DFT results

PBEsol predicts that Mn2AuAl intermetallic (Pmmm) (-0.75% isotropic strain within the (001) plane) has an a-axis length of 2.781 Å, a length of lattice vector b of 3.676 Å, a lattice parameter c of 5.453 Å, a volumetric mass density of 9.946 g cm⁻³, a ⟨dNN⟩ of 2.634 Å and a smallest first-neighbour distance of gold of 2.713 Å. PBE predicts that ordered HgS0.5Te0.5 (P-4m2) has a formation energy of -0.2 eV atom⁻¹.